First-principles data

hexagonal AlZn4Cu2Si (space group #187), on the lattice of Pt2Zn4AlSi | HSE06 | DOS within ~0.2 eV of E_F 0.253 states/eV per atom
monoclinic ordered CaTiSn0.5Si0.5O5 (space group #5), +0.75% biaxial strain in the (010) plane | PBEsol | strain energy E_s 0.796 meV per atom | average in-plane stress (tensile positive) 1.366 GPa